Meep, on r2SCAN with the gap of HSE06 predicts that Al₃Te₅ (P2₁) (gap: HSE06, wavelength: 248, period: 100, width: 30, height: 150) has a wire-grid polarisation extinction ratio for 248 nm light of 42.0 dB and a 248 nm transmittance as a wire-grid polarizer of 40 %. r2SCAN with independent particles and HSE06's gap, where absorption reaches 1 per μm predicts that LiBO2 (R-3m) (gap: HSE06, wavelength: 589, thickness: 500) (remark: by direct transitions alone, 1.04 eV above the indirect gap) has a photon energy at which the absorption coefficient reaches 1 μm⁻¹ of 7.16 eV. PBEsol, from the optical spectrum gives Zr₇Al₂MgN₁₁ (Cm) (wavelength: 555, thickness: 200) an intraband plasma frequency of 2.96 eV. DD-r2SCANH gives ScCaB₃O₇ (P2₁) a theoretical band-gap energy of 8.08 eV. r²SCAN predicts that Co₂HoB₂ (I4/mmm) has a minimum plasma frequency over all directions of 3.99 eV, an intraband plasma frequency maximised over crystal directions of 5.32 eV, an rms Fermi velocity of 5.60 10⁵ m/s, a resistivity–mean free path product of 14.1 10⁻¹⁶ Ω m², a ρλ figure of merit along the optimum axis of 9.7 10⁻¹⁶ Ω m² and a ρ_0λ along the worst transport axis of 18.1 10⁻¹⁶ Ω m². r2SCAN+DMFT at 600 K with no U on the anions and a fixed double counting predicts that Co₂KS₂ (I4/mmm) (double counting: fixed, bands: r2scan, kelvin: 600, wavelength: 5000) has an energy gap of the paramagnetic phase in the DMFT optical-response calculation of 0.0 eV, a reflectance at a wavelength of 5000 nm from dynamical mean-field theory of 83 %, an absorption coefficient at a wavelength of 5000 nm from dynamical mean-field theory of 21.6 per μm, a ∫σ_DMFT(ω)dω/∫σ_band(ω)dω for ħω below 0.5 eV of 87 %, a solar absorptance α_s of a planar surface (DMFT) of 61 % and a DMFT luminous transmittance of a 10 nm thick metallic film of 78 %. r2SCAN+rVV10 gives KVMoO6 (Cm) a theoretical minimum vertical gap between the valence and conduction bands of 2.00 eV. r²SCAN predicts that Na₂K₁₃Te (P3̄m1) has a formation energy per atom of -0.18 eV/atom. r²SCAN gives SnGa₂ZnCs₄Te₈ (P2) a κ_L along the highest-κ direction at room temperature (r2SCAN, BTE) of 0.64 W/m-K. In experiments on LiN3 (C2/m), the formation enthalpy is 10.8 kJ/mol (298 K). a learned potential, on a structure that the potential relaxed and DFT didn't predicts that LiN₃ (Immm) has a mean atomic volume of the structure optimised with a machine-learned potential and not with DFT of 12.43 Å3/atom, a MLFF formation energy E_form of the MLFF-optimised structure without DFT re-optimisation of 0.051 eV/atom and a MLP-predicted formation energy with respect to competing phases for a structure relaxed by the MLP only, without DFT of 212 meV per atom. r2SCAN+rVV10 predicts that Mn₉Lu₇Te₃₂ (P4mm) has a mean atomic volume of 29.9 Å3/atom. HSE predicts that TbBiO3 (R3c) has a formation energy per atom of -2.35 eV/atom. r2SCAN, for the best-conducting or the mean polarisation gives LuSe₂ (Immm) a lowest plasmon resonance energy (max-conductivity or avg. polarization) of 2.85 eV. r²SCAN predicts that SiB₂O₅ (Pbam) has a mean atomic volume of 7.6 Å3/atom. r²SCAN predicts that SrGe₂O₅ (Cmce) has a magnetic moment of 0.00 μB/atom. r²SCAN predicts that ZrTa3NbN6 (P6322) has a formation energy per atom of -1.45 eV/atom. r2SCANh gives Ti₂HgO₅ (P1̄) a theoretical minimum vertical gap between the valence and conduction bands of 4.05 eV, a theoretical fundamental gap including spin–orbit effects of 3.84 eV, a mass density of 6.19 g/cm^3 and a ΔE vs. competing phases of -6 meV per atom. Meep, on r2SCAN with the gap of HSE06 gives Sn₂AgP₃ (Cmc2₁) a wire-grid polarisation extinction ratio for 365 nm light of 32.8 dB and a 365 nm transmittance as a wire-grid polarizer of 64 %. r²SCAN gives RuMoB₄ (Pmma) a magnetic moment of 0.00 μB/atom. r²SCAN gives IrZrMgCa₆ (P4/nmm) a mean atomic volume of 35.3 Å3/atom. r²SCAN predicts that ScCuO₂ (Pna2₁) has a compression modulus of 81 GPa. r²SCAN predicts that Mg₄CaO₅ (R3̄m) has a mean atomic volume of 10.1 Å3/atom. r²SCAN gives the (112) face of CoMnB₂ (Pmc2₁) a surface energy σ of 2.18 J m⁻². r2SCAN+rVV10 predicts that Al₂Ga (P4/nmm) has a magnetic moment of 0.00 μB/atom.